{"formula": "ordered PbZnSe0.5S0.5Te", "sg": "P3m1", "xc": "GGA-PBE", "remark": "without LO-TO splitting", "highest phonon wavenumber at q = 0 (without LO–TO splitting) [cm⁻¹]": 278}
{"formula": "KYS2", "sg": "R-3m", "case": "-1.5% [1-100] uniaxial strain", "xc": "GGA-PBE", "remark": "without LO-TO splitting", "highest phonon wavenumber at q = 0 (without LO–TO splitting) [cm⁻¹]": 267}
{"formula": "LiAuS2", "sg": "Pnnm", "xc": "MACE-MPA-0 (machine-learned potential)", "remark": "without LO-TO splitting", "highest phonon wavenumber at q = 0 (without LO–TO splitting) [cm⁻¹]": 324}
{"formula": "cadmium carbodiimide", "sg": "R-3m", "xc": "r²SCAN", "remark": "without LO-TO splitting", "highest phonon wavenumber at q = 0 (without LO–TO splitting) [cm⁻¹]": 2074}